| Crystal | Space group | Method | Result |
|---|---|---|---|
| FeCoLiO4 | No. 74 | r²SCAN+U | effective mass of holes in the b direction 1.6 m₀; a-axis hole effective mass 3.4 m₀ |
| C8H5KO4 | No. 29 | r²SCAN+rVV10 | hole eff. mass (c direction) 8.4 m₀; a-axis hole effective mass 16 m₀ |
| Nd2CaPo4 | No. 10 | r²SCAN+rVV10 | effective mass of holes in the b direction 0.41 m₀; mh* (3° from c*) 0.50 m₀; effective mass of holes at 3° to the a-axis 0.54 m₀ |
| TeSe2 | No. 12 | r²SCAN+rVV10 | effective mass of holes in the b direction 0.24 m₀; mh* (11° from c*) 0.36 m₀; effective mass of holes at 11° to the a-axis 0.61 m₀ |
| SrGe2O3S2 | P21/c | r2SCAN meta-GGA | effective mass of holes in the b direction 3.2 m₀; mh* (5° from c*) 6.4 m₀; effective mass of holes at 5° to the a-axis 12 m₀ |
| MnHfO3 | R-3 | r²SCAN+U | ab-plane hole mass 9.1 m₀; hole eff. mass (c direction) 3.0 m₀ |
| AlPSe3S | No. 1 | r²SCAN+rVV10 | mh at 30° to [001] 0.85 m₀; mh* (26° from b*) 0.97 m₀; effective hole mass along a direction 39 degrees from the crystallographic b axis 1.4 m₀ |
| Na2Sr3US6 | C2/m | r²SCAN+rVV10 | m*h (∥ [101]) 6.1 m₀ |
| MgFr2H4 | No. 139 | r2SCAN meta-GGA | ab-plane hole mass 1.3 m₀; hole eff. mass (c direction) 0.87 m₀ |
| RbLuFeO3 | Cmcm | r²SCAN+U | hole eff. mass (c direction) 1.6 m₀; a-axis hole effective mass 2.2 m₀ |
| ScCaIO6 | No. 163 | r2SCAN meta-GGA | ab-plane hole mass 5.4 m₀; hole eff. mass (c direction) 15 m₀ |
| IrFeLaO6 | No. 149 | r²SCAN+U | ab-plane hole mass 7.3 m₀; hole eff. mass (c direction) 4.3 m₀ |
| MoVGaO6 | No. 102 | r²SCAN+U | ab-plane hole mass 7.2 m₀; hole eff. mass (c direction) 22 m₀ |
| BaCeAg2Br8 | P-1 | r²SCAN+rVV10 | hole mass mh at 15 degrees from [111] 1.8 m₀; hole mass mh at 15 degrees from [01−1] 2.7 m₀; effective mass of holes at 15° to the a-axis 12 m₀ |
| orthorhombic L-cysteine (C3H7NO2S) | - | r²SCAN+rVV10 | a-axis hole effective mass 7.2 m₀; hole eff. mass (c direction) 18 m₀; effective mass of holes in the b direction 18 m₀ |
| Ca2CoF7 | Pnma | r²SCAN+U | hole eff. mass (c direction) 18 m₀; effective mass of holes in the b direction 23 m₀ |